First-principles data

* interstitial B at the Σ5 (310)[001] symmetric tilt grain boundary in fluorite NiSi2, solute concentration at the boundary of 1 atom/0.92 nm²: RPBE (remark: not checked against measurements; on the faces it's nearly two separate defects; the fracture surfaces are metastable; the cut leaves faces that lie above the crystal's plain ones) Rice-Wang change in the work of separation per solute atom (negative if embrittling) (solute at its most stable site on either fracture surface) -0.15 eV